Rb2AgInCl6 double perovskite (Fm-3m, No. 225), with the lattice vectors of Cs2AgInCl6 / HSE06@PBE / calculated energy band gap: 2.26 eV
orthorhombic MgSiN2 (Pna21), +1% uniaxial strain along [100] / PBE / calculated energy band gap: 3.94 eV [experiment: unstrained MgSiN2 (Pna21): band gap = 5.6 eV (X-ray emission and absorption)]